{"formula": "zinc-blende GaAs", "sg": "F-43m", "case": "Sb on Ga's site, net spin 1 μB at charge +1 and 0 μB at charge 0", "xc": "r2SCAN", "remark": "such values missed their lab check", "luminescence band width at 0 K for capture of a hole by the defect with charge 0 [eV]": 0.10}